Computed values

r2SCAN predicts that V_O near the SiO2/4H-SiC(1-100) interface (interface 1, depth 0.4 Å into a-SiO2, 2 silicon neighbors) (remark: one site in one model; one charge is only metastable; the same calculation in HSE06 missed its lab check) has an E_t − E_v (+1/0), 4H-SiC of -0.20 eV.